Simulation summary

trigonal Ti5Si2N8(0001) (P-3m1), slab: large
functional: BEEF-vdW, on RPBE's structures
adsorption energy ΔE_Cl calculated with the BEEF-vdW functional: -0.09 eV
E_ads of OH (BEEF-vdW): -0.13 eV
ΔE_Cl* − ΔE_OH* (BEEF-vdW): 0.03 eV

tetragonal Zn2Al(103) (P4/nmm), slab: large
functional: BEEF-vdW, on RPBE's structures
remark: relaxed again to a volume 8% larger than its try's
adsorption energy ΔE_Cl calculated with the BEEF-vdW functional: -1.27 eV
E_ads of OH (BEEF-vdW): -0.99 eV
ΔE_Cl* − ΔE_OH* (BEEF-vdW): -0.27 eV